β-Si3N4(0001) carrying 6.0 F nm⁻² and 6.0 NH nm⁻², Cl atom (bonded to Zr; one of 4 alike) of intact adsorbed ZrCl4, 0.67 nm⁻² coverage; r2SCAN+rVV10; bond length d(Cl-Zr) 2.34 Å; height along the surface normal, measured from the adsorbate-free slab's topmost heavy atom 2.0 Å